Calculations on the reaction 1/2 Br2(g) → Br(surface) on Br-covered Al(111) at a coverage of 14.5 Br atoms/nm², starting from the clean surface (0.83 nm² slab cell) with r2SCAN+rVV10 (remark: this method missed its lab check; a rebuilt layer, which a real surface needn't reach) yield an average reaction energy from zero to this coverage of -1.82 eV and a mean energy of reaction for raising the coverage from 10.9 per nm² to this value of -1.54 eV.